Simulation summary

r2SCAN+rVV10 run on ZrNbCN (#51) finished: density of states within about 0.2 eV of the Fermi level = 0.213 states/eV per atom